Simulation summary

At the DFT (PBE) level, neutral V_Te in a sheet of TiSTe (+3% equibiaxial in-plane strain on a 36-atom cell, with the pure elements as reservoirs) (remark: doubtful: it includes the strain energy of another functional's geometry) shows an energy of formation of 1.31 eV. According to DFT-LDA, a neutral Na vacancy in NaBiS2 [R-3m] (28-atom cell, from the pure elements) (remark: doubtful: it includes the strain energy of another functional's geometry) has an energy of formation of 3.28 eV. At the PET-OMAD-S (machine-learned potential) level, neutral Vac_Ta in TaVC2 [R-3m, No. 166] (28-atom supercell, elemental reference states) shows an energy of formation of 4.32 eV. At the DFT (PBEsol) level, a neutral H interstitial in rock-salt InN [Fm-3m] (32-atom cell, N-rich) (remark: doubtful) shows an energy of formation of 1.16 eV. According to r2SCAN meta-GGA, neutral V_Mg (site 6 of 8) in MgS [P3m1, No. 156] (64-atom cell, Mg-rich growth conditions) has an energy of formation of 6.37 eV. At the rVV10 level, neutral Ge_Si (next to 3 Ge, 2 Si and 5 W) in ordered WGe0.5Si1.5 [Amm2, No. 38] (36-atom supercell, elemental reference states) (remark: doubtful: it includes the strain energy of another functional's geometry) shows an energy of formation of 0.79 eV. According to PET-OMat-S (machine-learned potential), neutral W_Mo (site 2 of 2) in MoWS3Te [P3m1, No. 156] (48-atom supercell, elemental reference states) (remark: doubtful: it includes the strain energy of another functional's geometry) has an energy of formation of 0.21 eV. According to DFT (PBEsol), neutral V_N (site 3 of 3) in Zr6CN5 [P-3m1, No. 164] (36-atom supercell, elemental reference states) (remark: doubtful) has an energy of formation of 3.36 eV. At the DFT-LDA level, a neutral Sn vacancy in rock-salt SnTe [Fm-3m] (32-atom cell, Te-rich) shows an energy of formation of 0.49 eV. According to DFT (PBEsol), neutral V_In in In2ScYN4 [Pmmm, No. 47] (32-atom supercell, elemental reference states) has an energy of formation of 4.03 eV. At the AM05 level, neutral Te_Pt in PtSeTe [P3m1, No. 156] (27-atom supercell, elemental reference states) (remark: doubtful: it includes the strain energy of another functional's geometry) shows an energy of formation of 1.17 eV. At the r2SCAN meta-GGA level, neutral V_P in wurtzite AlP (36-atom cell, Al-rich growth conditions) (remark: doubtful: it includes the strain energy of another functional's geometry) shows an energy of formation of 3.24 eV. At the PET-OMat-S (machine-learned potential) level, neutral Si_W in MoW2Si6 [Fmmm, No. 69] (27-atom supercell, elemental reference states) shows an energy of formation of 4.36 eV. According to DFT (PBEsol), neutral V_Cd in Zn2CdMgO4 [Pm, No. 6] (32-atom supercell, elemental reference states) has an energy of formation of 4.62 eV. According to DFT-LDA, neutral V_Al in monoclinic AlGaO3 [C2/m, No. 12] (30-atom supercell, elemental reference states) has an energy of formation of 13.16 eV. At the DFT (PBE) level, a neutral Zn vacancy in ZnS [I-4m2] (under -1.5% of biaxial strain in the (001) plane, 32-atom cell, Zn-rich) shows an energy of formation of 4.02 eV. According to PET-OMat-S (machine-learned potential), neutral Cu_i in delafossite InCuO2 (-2% biaxial (0001) strain, 28-atom supercell, elemental reference states) has an energy of formation of 2.12 eV. According to DFT (PBEsol), neutral V_Ba in ordered Ba0.25Sr0.75 [Fm-3m, No. 225] (32-atom cell, Ba-rich growth conditions) has an energy of formation of 0.88 eV. At the r2SCAN meta-GGA level, neutral V_Sc in Ga2ZrScGe2 [Amm2, No. 38] (36-atom supercell, elemental reference states) shows an energy of formation of 2.77 eV. At the DFT (PBEsol) level, a neutral P vacancy (site 4 of 5) in In2Al3P5 [Cm] (30-atom cell, from the pure elements) shows an energy of formation of 2.23 eV. According to DFT (PBE), neutral V_S (next to 4 Zn) in Zn2CdS3 [I-4m2, No. 119] (30-atom supercell, elemental reference states) (remark: doubtful: it includes the strain energy of another functional's geometry) has an energy of formation of 3.57 eV. At the r2SCAN meta-GGA level, neutral Si_Sn in SnSi3CGe3 [Pmm2, No. 25] (32-atom supercell, elemental reference states) shows an energy of formation of -0.58 eV. At the DFT (PBEsol) level, neutral V_Mn in MnP [Pnma, No. 62] (32-atom cell, P-rich growth conditions) shows an energy of formation of 0.45 eV. At the PET-MAD-S 1.6 (machine-learned potential) level, a neutral Ti-on-Mo antisite in TiMoC [P3m1] (27-atom cell, from the pure elements) shows an energy of formation of -0.88 eV.